Within LDA, a (110)-cut slab of ordered Sc₀.₅Al₀.₅N (slab thickness ca. 8 Å, Miller indices {100} in the underlying cubic lattice, Lu substitution at the outermost Sc positions) is found to have an E_vac − E_CBM of 2.03 eV.